Calculated properties

Task: estimate the DFT (LDA) result for Hf2S3Se (space group Cm).
Answer: directionally averaged hole effective mass (harmonic mean) 0.283 m_e

Task: estimate the DFT-PBEsol result for In2As3Sc3N8 (space group Pm).
Answer: V/N 15 Å³ per atom

Task: estimate the PBE+D3 result for a 2D sheet of lead(IV) fluoride (PbF4) (space group I4/mmm) (3 layers) (remark: doubtful).
Answer: directionally averaged hole effective mass (harmonic mean) 6.165 m_e

Task: estimate the DFT-PBE result for WMoSi4 (space group Cmmm) (remark: without LO-TO splitting).
Answer: ω_max(Γ) 431 cm-1

Q: What does DFT-r2SCAN give for the (010) face of BaCoMnGe2 (space group Fdd2) (5.3 Å film) (remark: doubtful)?
A: The density of electronic states g(E) within roughly 0.2 eV on either side of the Fermi level is 0.700 states/eV per atom and the spin polarisation near the Fermi level is -12.96 %.

Task: estimate the DFT-r2SCAN result for the neutral Ni_Mn defect in MnFeNi (space group I4mm) (54-atom cell) (remark: doubtful).
Answer: net μ_spin per cell 3.489 μB

Q: What does PBE+D3(BJ) give for Sb4Se3TeS2 (space group Cm)?
A: The E_f is -0.3 eV per atom.

Task: estimate the DFT-PBE result for SnHfSi2O8 (space group P-1).
Answer: conduction-band effective mass 0.37 m_e

Q: What does DFT-PBEsol give for the (100) face of Si2CGe (space group Pmn21) (10.1 Å film)?
A: The conduction band minimum below the vacuum level is 4.6 eV.

Task: estimate the PBE+D3(BJ) result for a 2D sheet of W2Mo2Se7Te (space group Pm) (2 layers).
Answer: calculated Eg^dir 1.260 eV

Q: What does DFT-PBEsol give for Ga2AlPAs2 (space group I-4m2)?
A: The calculated Eg^dir is 1.271 eV.

Task: estimate the LDA (VWN) result for Ba3Sr3PbSnO2 (space group P-4m2) (remark: doubtful: it includes the strain energy of another functional's geometry).
Answer: enthalpy of mixing ΔH_mix from the P4/mmm end members Sr6PbSnO2 and Ba6PbSnO2 18.16 meV atom⁻¹